* Si(001)/SiO$_2$/HfO$_2$ stack, O atom (bonded to 2 Si at 1.63 to 1.64 Å with an angle of 124°; 1.7 Å into the amorphous SiO2 from the SiO2/HfO2 interface nearest the channel's lower face) in a stack: HSE (remark: one small model of the interface) ground-state O partial charge from intrinsic atomic orbitals -0.91 e
* amorphous In-Ga-Zn oxide (In:Ga:Zn = 3:1:2), In atom (bonded to 5 O; 2.63 Å from the defect) at an O vacancy (charge +2; the missing O was bonded to 2 In and 1 Zn; nearest metals Zn at 2.0 Å, In at 2.3 Å, In at 2.6 Å, Ga at 3.2 Å and Zn at 3.3 Å): r²SCAN (remark: not checked against measurements; a learned potential made the glass; without the cell's charged background, about 0.2 eV higher per unit of positive charge; with the core hole its sign may differ) initial-state chemical shift of the In 1s binding energy from its mean in the defect-free film 0.32 eV, initial-state In 1s core-level binding energy shift relative to the same atom in the defect-free structure 0.54 eV
* tetragonal SrTiO$_3$(001) (clean, SrO-terminated), etch step PF3(g) → F (on 3 Sr and 1 Ti) + PF2 (on 1 O and 2 Sr) (PF3 breaking its P-F bond), 1.21 nm² cell: rev-vdW-DF2//r2SCAN+rVV10 (remark: not checked against measurements; the path starts from an adduct; the saddle covers only a later part of the step; the saddle covers only part of the step; the saddle may be that of another motion) reverse activation energy 0.26 eV
* bare monoclinic HfO2(-111), reaction HfCl4 → HfCl3* + Cl* (dissociative adsorption), 1.31 nm² cell: rev-vdW-DF2//r2SCAN+rVV10 (remark: not checked against measurements) ΔE$_{ads}$ before reaction (negative if bound) -2.89 eV, product energy referenced to the separated reactants -2.57 eV
* few-layer MoS$_2$ (5 layers, AbA CaC AcA CaC AbA stacking order), sites lettered from the bottom, anions in capitals: r2SCAN+rVV10 (remark: not checked against measurements) valence-band maximum (VBM) at Γ vs. vacuum above the slab -5.577 eV, VBM weight on layer 1 from the bottom 8 %, VBM weight on layer 2 from the bottom 26 %, VBM weight on layer 3 from the bottom 33 %, VBM weight on layer 4 from the bottom 26 %, VBM weight on layer 5 from the bottom 8 %
* Mn(NH$_2$OH)(OH)(H$_2$O)$_4$⁺ (aq), octahedral, sextet, ligand bound by 1 amine N, protonated at O on N; ligand, in any protonation state: hydroxylamine: ωB97M-V/SMD//B3LYP-D4 with no outer waters WBI of the Mn–N bond to the ligand's amino group 0.17, Mn–OH Wiberg bond index 0.27, smallest Mn–O(water) Wiberg bond index (WBI) 0.13, largest Mn–water Wiberg bond order 0.14
* CH$_4$ adsorbed on Cl-terminated Si(100)-(2×1) with one Cl per dimer atom, coverage 0.85 per nm², intact: r2SCAN+rVV10 E$_{def}$(surface) 0.00 eV, adsorbate contribution to the deformation energy 0.00 eV, interaction energy between the distorted adsorbate and distorted surface -0.11 eV, change in nonlocal dispersion energy on adsorption -0.07 eV, ΔZPE of adsorption 0.02 eV, highest adsorbate harmonic frequency 3151 1/cm
* interstitial Li in H-free amorphous SiOC at 9% C, charge +1, mean over cells: r2SCAN+rVV10 on r2SCAN geometries (remark: not checked against measurements; the glass is a bond-switching model) effective migration barrier over 10 Å, measured from the lowest site 0.78 eV
* bare NiSi(010), in the setting Pnma, whose b is the shortest axis, surface Ni atom (bonded to 4 Si, and to P of the adsorbate; 0.2 Å above the adsorbate-free surface's top heavy atom) beside intact adsorbed PH3, coverage 0.89 per nm²: r2SCAN ΔSCF on r2SCAN+rVV10 geometries (remark: its lab check passed, but had no case like this; the thin slab distorts; the surface is metastable, as it has a lower form; at best metastable, as a reacted form is lower) ΔE$_B$(Ni 2p3/2) relative to the substrate line -0.39 eV, initial-state Ni 2p3/2 chemical shift referenced to the substrate signal -0.40 eV, final-state (screening) contribution to the Ni 2p3/2 binding energy shift from the substrate line 0.01 eV
* Mo(NH$_2$)F* dissociation to Mo(NH)F* and H* on the Mo/N termination of β-Mo$_2$N(001): rev-vdW-DF2 (remark: this method puts whole depositions too far uphill) surface reaction energy ΔE, each adsorbate in its own cell -0.21 eV
* 4H-SiC, nearest-neighbor B$_{Si}$–F$_{C}$ pair, in its lowest form at each charge: HSE (remark: its two charges lie on unlike sites or axes; not checked against measurements) thermodynamic transition level ε(+2/0) relative to the valence band maximum at a hydrostatic volumetric strain of -1.5% 1.768 eV, thermodynamic transition level ε(+2/0) relative to the valence band maximum at a hydrostatic volumetric strain of +1.5% 1.748 eV, thermodynamic transition level ε(+2/0) relative to the valence band maximum under -2% biaxial strain in the (001) plane 1.570 eV, (+2/0) charge transition level above the VBM at -1% strain under uniaxial stress along [100], most favorable defect orientation 1.627 eV, (+2/0) charge transition level above the VBM at +1% strain under uniaxial stress along [100], most favorable defect orientation 1.717 eV
* bare WC(0001), ending in W: rev-vdW-DF2 workfunction 5.11 eV